Calculated properties

Calculations on MgRuGe [Pnma] with r2SCAN yield a N(EF) of 0.41 per eV per atom.